Computed values

RbNaMo3O10 (Pnma) by r2SCAN -> electron density-of-states effective mass 12 m_0, effective conduction band density of states (300 K) 1e+21 cm⁻³, energy separation to the next conduction band 0.00 eV, hole eff. mass 7.8 m_0, hole DOS mass m_dh 7.8 m_0, effective density of states at the valence band edge at 300 K 5.5e+20 cm⁻³
La3FeAg (C2/m) by r2SCAN -> elastic constant C44 14.8 GPa, elastic constant C55 13.3 GPa, elastic constant C66 16.2 GPa, elastic constant C15 2.5 GPa, elastic constant C25 1.4 GPa, elastic constant C35 2.7 GPa
Mn2Ni3Al (P-3m1) by r2SCAN -> Fermi-level DOS projected onto Mn 3d orbitals (per eV per Mn atom) 0.22, Fermi-level DOS projected onto Ni 3d orbitals (per eV per Ni atom) 0.96, Fermi-level DOS projected onto Al 3p orbitals (per eV per Al atom) 0.40
La4FeSb2Se10 (Pbcm) by r2SCAN+rVV10 -> energy offset ΔE to the next same-spin valence band 0.13 eV